First-principles data

According to r²SCAN, the point defect Ga(Al) in ordered In0.25Al0.75P (P-43m) (an ordered alloy) has a gallium Bader net charge at a total defect charge of 0 of 0.93 e.
At the r2SCAN+rVV10 level, the point defect Ga(Sb) in BiSbTe3 (P2/m) (an ordered alloy) shows a gallium Bader net charge at a total defect charge of 0 of 0.66 e and a gallium Bader net charge at a total defect charge of -2 of 0.38 e.